| Crystal | Symmetry | System | Theory | Result | experimental value |
|---|---|---|---|---|---|
| Ge3SiTe5 | P3m1 | - | r2SCAN+rVV10 | theoretical density 5.95 g cm⁻³; E_compound − E_competing phases 66 meV atom⁻¹; cohesive energy (E_coh) 3.29 eV/atom; total density of states (TDOS) at E_F 0.31 per eV per atom | - |
| HfSc2MnSe6 | P31c | - | r2SCAN+rVV10 | theoretical density 5.60 g cm⁻³; E_compound − E_competing phases 9 meV atom⁻¹; cohesive energy (E_coh) 5.11 eV/atom | - |
| InCdSbTe | R3m | - | r2SCAN+rVV10 | theoretical density 5.70 g cm⁻³; E_compound − E_competing phases 17 meV atom⁻¹; cohesive energy (E_coh) 2.66 eV/atom | - |
| VMgCuCaSe4 | P4/nmm | - | r2SCAN | theoretical density 4.88 g cm⁻³; E_compound − E_competing phases 206 meV atom⁻¹; cohesive energy (E_coh) 3.93 eV/atom; total density of states (TDOS) at E_F 0.47 per eV per atom | - |
| Cu2HfO5 | P1 | - | r2SCAN | theoretical density 6.80 g cm⁻³; E_compound − E_competing phases 74 meV atom⁻¹; cohesive energy (E_coh) 5.29 eV/atom; total density of states (TDOS) at E_F 0.06 per eV per atom | - |
| PbCdSr2 | Fm-3m | - | r2SCAN | theoretical density 6.12 g cm⁻³; E_compound − E_competing phases 2 meV atom⁻¹; cohesive energy (E_coh) 2.46 eV/atom; total density of states (TDOS) at E_F 0.09 per eV per atom | - |
| Pt5CrNb | Immm | - | r2SCAN | theoretical density 17.45 g cm⁻³; E_compound − E_competing phases 26 meV atom⁻¹; cohesive energy (E_coh) 6.04 eV/atom; total density of states (TDOS) at E_F 0.58 per eV per atom | - |
| MgSiO3 | Cc | - | r2SCAN | theoretical density 2.46 g cm⁻³; E_compound − E_competing phases 124 meV atom⁻¹; cohesive energy (E_coh) 5.92 eV/atom | MgSiO3 (pyroxene): density 3.21 g/cm³ (298 K, magnesium end-member) |
| WZrS5 | Pc | - | r2SCAN+rVV10 | theoretical density 5.12 g cm⁻³; E_compound − E_competing phases 30 meV atom⁻¹; cohesive energy (E_coh) 5.44 eV/atom | - |
| ZrCa4O6 | R-3c | non-spin-polarized | r2SCAN | theoretical density 3.82 g cm⁻³; cohesive energy (E_coh) 6.08 eV/atom | - |
| ZnTa2N4 | Ima2 | - | r2SCAN | theoretical density 9.58 g cm⁻³; E_compound − E_competing phases 24 meV atom⁻¹; cohesive energy (E_coh) 6.22 eV/atom | - |
| TlYNbO2 | I4/mmm | - | r2SCAN | theoretical density 8.03 g cm⁻³; E_compound − E_competing phases 225 meV atom⁻¹; cohesive energy (E_coh) 5.82 eV/atom; total density of states (TDOS) at E_F 0.27 per eV per atom | - |
| Ta2VN5 | Cmcm | - | r2SCAN | theoretical density 8.22 g cm⁻³; E_compound − E_competing phases 171 meV atom⁻¹; cohesive energy (E_coh) 6.58 eV/atom | - |
| SnCuCoMg | F-43m | - | r2SCAN | theoretical density 7.21 g cm⁻³; E_compound − E_competing phases 181 meV atom⁻¹; cohesive energy (E_coh) 3.36 eV/atom; total density of states (TDOS) at E_F 0.57 per eV per atom | - |
| Hf2Se3 | Cc | - | r2SCAN | theoretical density 8.73 g cm⁻³; E_compound − E_competing phases 18 meV atom⁻¹; cohesive energy (E_coh) 5.51 eV/atom; total density of states (TDOS) at E_F 0.44 per eV per atom | - |
| Nb2TaLiN4 | Pnn2 | - | r2SCAN | theoretical density 8.81 g cm⁻³; E_compound − E_competing phases -37 meV atom⁻¹; cohesive energy (E_coh) 6.58 eV/atom; total density of states (TDOS) at E_F 0.01 per eV per atom | - |
| CrBi2S4 | P-1 | - | r2SCAN+rVV10 | theoretical density 6.22 g cm⁻³; E_compound − E_competing phases 59 meV atom⁻¹; cohesive energy (E_coh) 3.62 eV/atom; total density of states (TDOS) at E_F 0.04 per eV per atom | - |
| Al2Mn5Si3 | I4/mmm | - | r2SCAN | theoretical density 5.18 g cm⁻³; E_compound − E_competing phases 76 meV atom⁻¹; cohesive energy (E_coh) 4.01 eV/atom; total density of states (TDOS) at E_F 0.37 per eV per atom | - |
| MnInAl2 | P4/nmm | - | r2SCAN | theoretical density 5.33 g cm⁻³; E_compound − E_competing phases 32 meV atom⁻¹; cohesive energy (E_coh) 3.37 eV/atom; total density of states (TDOS) at E_F 0.39 per eV per atom | - |
| Pt2VSb3 | P2_1/m | - | r2SCAN+rVV10 | theoretical density 10.62 g cm⁻³; E_compound − E_competing phases 76 meV atom⁻¹; cohesive energy (E_coh) 4.72 eV/atom; total density of states (TDOS) at E_F 0.37 per eV per atom | - |
| Pt5Tm | F-43m | - | r2SCAN | theoretical density 18.49 g cm⁻³; total density of states (TDOS) at E_F 0.821 per eV per atom | - |
| ordered Hf0.5Ti0.5F3 | Fm-3m | - | r2SCAN+U | theoretical density 4.03 g cm⁻³ | - |
| Mg2HfMoCo4 | P4/mmm | - | r2SCAN | theoretical density 8.29 g cm⁻³; E_compound − E_competing phases 108 meV atom⁻¹; cohesive energy (E_coh) 4.31 eV/atom; total density of states (TDOS) at E_F 0.35 per eV per atom | - |
| ZrBaO2 | P4_2/mmc | - | r2SCAN | theoretical density 5.84 g cm⁻³; E_compound − E_competing phases 157 meV atom⁻¹; cohesive energy (E_coh) 6.19 eV/atom; total density of states (TDOS) at E_F 0.29 per eV per atom | - |
| Ga2N | P3m1 | - | r2SCAN | theoretical density 6.25 g cm⁻³; E_compound − E_competing phases 51 meV atom⁻¹; cohesive energy (E_coh) 3.87 eV/atom; total density of states (TDOS) at E_F 0.11 per eV per atom | - |
| Ca3O2 | P-3 | - | r2SCAN | theoretical density 2.61 g cm⁻³; E_compound − E_competing phases 41 meV atom⁻¹; cohesive energy (E_coh) 4.92 eV/atom; total density of states (TDOS) at E_F 0.20 per eV per atom | - |
| Cu3NiO4 | P-1 | - | r2SCAN+U | theoretical density 6.54 g cm⁻³; E_compound − E_competing phases 73 meV atom⁻¹ | - |
| AgNaF2 | R-3m | - | r2SCAN | theoretical density 5.26 g cm⁻³; E_compound − E_competing phases 8 meV atom⁻¹; cohesive energy (E_coh) 3.47 eV/atom | - |
| TaCu4O4 | P2/c | - | r2SCAN | theoretical density 7.17 g cm⁻³; E_compound − E_competing phases 56 meV atom⁻¹; cohesive energy (E_coh) 5.28 eV/atom; total density of states (TDOS) at E_F 0.03 per eV per atom | - |
| CuFeAsI | P4/nmm | - | r2SCAN+rVV10 | theoretical density 5.82 g cm⁻³; E_compound − E_competing phases 179 meV atom⁻¹; cohesive energy (E_coh) 3.41 eV/atom; total density of states (TDOS) at E_F 0.34 per eV per atom | - |
| GaCoGe2 | R-3m | - | r2SCAN | theoretical density 7.07 g cm⁻³; E_compound − E_competing phases 67 meV atom⁻¹; cohesive energy (E_coh) 3.87 eV/atom; total density of states (TDOS) at E_F 0.27 per eV per atom | - |
| Pb8Pd3Ni5CoZr8 | R3m | - | PBEsol | theoretical density 10.34 g cm⁻³; E_compound − E_competing phases 58 meV atom⁻¹; total density of states (TDOS) at E_F 0.31 per eV per atom | - |